{"formula": "Al2Ga2Ca2Se7S", "sg": "No. 6", "xc": "HSE06", "remark": "doubtful", "hole mass (harmonic mean over directions) [m_e]": 1.092}
{"formula": "AlGa2NAs2", "sg": "Imm2", "xc": "r2SCAN", "remark": "without LO-TO splitting", "highest zone-center phonon [cm⁻¹]": 474}
{"formula": "ThCr2Si2-type Co2SrSi2", "sg": "No. 139", "case": "under biaxial strain of -1% in the (001) plane", "xc": "HSE06", "lowest optical phonon at the zone centre (negative if imaginary) [cm⁻¹]": 154.9}
{"formula": "CdTaHf", "sg": "No. 129", "case": "at the lattice parameters of HfTaAg", "xc": "LDA (VWN)", "density of states within about 0.2 eV of the Fermi level [states/eV per atom]": 0.706}
{"formula": "K2NiF4-type SnBa2O4", "case": "under biaxial strain of +0.8% in the (001) plane", "xc": "TM", "calculated band gap [eV]": 2.84}
{"formula": "Al2VHf", "sg": "No. 123", "xc": "GAM", "lowest optical phonon at the zone centre (negative if imaginary) [cm⁻¹]": 133.1}
{"formula": "Cs2HgClBr3", "sg": "Immm", "case": "+1% biaxial strain in the (100) plane", "xc": "PBEsol", "calculated smallest direct gap [eV]": 2.122}
{"formula": "alpha-Bi2SeO5", "case": "+0.8% strain applied along the [001] axis", "xc": "HSE12+SOC", "calculated smallest direct gap [eV]": 4.126}
{"formula": "Li2YLuS4", "sg": "I-4m2", "xc": "r2SCAN", "density [g/cm³]": 4.206, "mean distance to the nearest neighbour [Å]": 2.679, "lattice constant a [Å]": 5.375, "lattice constant c [Å]": 11.09, "mean distance from Lu to its 6 nearest neighbours [Å]": 2.679, "mean distance from Y to its 6 nearest neighbours [Å]": 2.702}
{"formula": "Sc2CaSrP2O2", "sg": "No. 6", "xc": "HSE06", "calculated band gap [eV]": 2.37}
{"formula": "ZnMgO2", "sg": "No. 156", "case": "under biaxial strain of -1% in the (0001) plane", "xc": "SCAN", "energy relative to the unstrained cell [meV/atom]": 1.837, "mean in-plane stress, positive in tension [GPa]": -2.260}
{"formula": "ZnP2Te", "sg": "R3m", "xc": "SCAN+rVV10", "remark": "doubtful: the gap is so narrow that the bands may be crossed or inverted", "calculated band gap [eV]": 0.14}
{"formula": "NiPdZn2As2", "sg": "P-4m2", "xc": "BEEF-vdW", "elastic constant C33 [GPa]": 121.4, "elastic constant C44 [GPa]": 27.76, "Poisson's ratio (Hill average)": 0.384, "longitudinal speed of sound in a polycrystal [km/s]": 4.196, "transverse speed of sound in a polycrystal [km/s]": 1.824, "elastic Debye temperature [K]": 238.3}
{"formula": "CdCuAgSiTe4", "sg": "No. 82", "case": "under biaxial strain of -1% in the (110) plane", "xc": "SevenNet-l3i5 (machine-learned potential)", "lowest optical phonon at the zone centre (negative if imaginary) [cm⁻¹]": 32.22}
{"formula": "PtAuScMg", "sg": "No. 99", "xc": "r2SCAN", "resistivity from phonons at 300 K (in the basal plane) [μΩ cm]": 15.24, "resistivity from phonons at 300 K (along c) [μΩ cm]": 16.07, "electron-phonon coupling constant λ": 0.540, "electrons' mean free path at 300 K [nm]": 6.930}
{"formula": "Zn4SSe3", "sg": "No. 121", "xc": "PBEsol", "static dielectric constant": 10.0}
{"formula": "CdSrBaCl6", "sg": "No. 44", "xc": "HSE06", "remark": "without LO-TO splitting", "highest zone-center phonon [cm⁻¹]": 219}
{"formula": "ZnCdMgSe3", "sg": "No. 44", "xc": "OFR2", "calculated band gap [eV]": 1.54}
{"formula": "AlCuPdRh", "sg": "No. 216", "case": "under 6 GPa", "xc": "SOGGA", "density of states within about 0.2 eV of the Fermi level [states/eV per atom]": 0.285, "mean Fermi velocity [10⁵ m/s]": 6.097}
{"formula": "La4O", "sg": "Pm-3m", "xc": "LDA", "volume [Å³ per atom]": 26.9}
{"formula": "K2AuH", "sg": "R-3m", "xc": "HSE06", "calculated band gap [eV]": 2.66}
{"formula": "Nb4TaZrN6", "sg": "No. 187", "xc": "r2SCAN+SOC", "calculated band gap [eV]": 0.00}
{"formula": "ZrBa2Li2S5", "sg": "No. 12", "case": "under biaxial strain of +0.5% in the (001) plane", "xc": "GW (G0W0@r2SCAN)", "calculated smallest direct gap [eV]": 2.656}
{"formula": "Al2In3P2As3", "sg": "No. 160", "xc": "HSE06", "formation energy [eV per atom]": -0.45}
{"formula": "LiCsGeF6", "sg": "No. 149", "case": "under biaxial strain of -1.5% in the (0001) plane", "xc": "HSE06", "volume [Å³ per atom]": 16.8}
{"formula": "A15 SnMo3", "sg": "No. 223", "case": "under biaxial strain of -1% in the (001) plane", "xc": "HSE06", "density of states within about 0.2 eV of the Fermi level [states/eV per atom]": 0.468, "energy relative to the unstrained cell [meV/atom]": 5.249, "mean in-plane stress, positive in tension [GPa]": -5.193}
{"formula": "Ge5HfN8", "sg": "No. 166", "xc": "r2SCAN", "volume [Å³ per atom]": 10.6}
{"formula": "NaLiNi2O4", "sg": "P-1", "xc": "optB86b-vdW", "magnetic moment [μB per atom]": 0.25}
{"formula": "Hg2CdMgTe4", "sg": "No. 111", "xc": "HSE06", "calculated band gap [eV]": 1.05}
{"formula": "Al2GaBN4", "sg": "No. 82", "case": "under 8 GPa", "xc": "PBEsol", "volume [Å³ per atom]": 9.1}
{"formula": "CO2", "sg": "No. 136", "case": "under 6 GPa", "xc": "LDA", "lowest optical phonon at the zone centre (negative if imaginary) [cm⁻¹]": 174.3}
{"formula": "CdZnSSe", "sg": "P-4m2", "xc": "PBEsol", "formation energy [eV per atom]": -0.66}